PET-MAD-S 1.6 (machine-learned potential) gives Ca2La2Ir3RuSn4 (space group Fmm2) an atomic volume of 24.1 Å3/atom.
DFT (r2SCAN) gives tetragonal B2NP (space group P-4m2, no. 115) (under 6 GPa) an atomic volume of 8.4 Å3/atom.